crystal & symmetry & method & density ρ [g/cc] & energy above the convex hull of competing phases [meV atom⁻¹] & cohesive energy of the solid [eV atom⁻¹] & DOS at the Fermi level [per eV per atom] \\
\hline
tetragonal Zr$_{4}$Ca$_{3}$As$_{3}$ & #125 & r2SCAN meta-GGA & 4.83 & 149 & 4.64 & 0.56 \\
triclinic ScSrO & #2 & r2SCAN meta-GGA & 3.07 & 53 & 4.98 & 0.29 \\